DFT results

* Pt5Fe (Cmmm), spins antiparallel between neighbouring (110) planes: r2SCAN magnetic moment 0.00 μ_B/atom
* In2Sc2YN5 (R3m), +1.5% [0001] uniaxial strain, lateral dimensions fixed: PBEsol harmonic average of the effective mass of holes over crystal directions 0.414 mₑ, E(ε) − E(0) 2.930 meV per atom, axial stress under uniaxial loading (tensile positive) 5.322 GPa
* Al3Pt2Ce (P6/mmm), at the lattice parameters of CeNi2Al3: LDA+SOC DOS within ~0.2 eV of EF 0.915 states/eV per atom
* CuAg2Li3 (Amm2), biaxial ε∥ = -3%, (001) plane: r2SCAN+rVV10 mean atomic volume 14.5 Å3/atom
* TiO2(B) (C2/m), +6.75% shear strain between [001] and [010]: HSE06 computed lowest direct bandgap 4.628 eV, E(ε) − E(0) 11.21 meV per atom, shear component of the stress tensor 4.518 GPa; vs lab value: unstrained TiO2 (anatase, I41/amd): smallest direct gap 3.5 eV
* Bi2NiRuTi2 (I-42d), biaxially strained by +1.6% in the (001) plane, cell otherwise fixed: r2SCAN harmonic average of the effective mass of holes over crystal directions 0.635 mₑ, E(ε) − E(0) 8.867 meV per atom, mean in-plane stress (negative in compression) 4.412 GPa
* Fe6SiC2F6 (P-31m): r2SCAN+rVV10 mean atomic volume 11.4 Å3/atom
* IrS2 (R-3m): MN12-L average vF 2.917 10⁵ m/s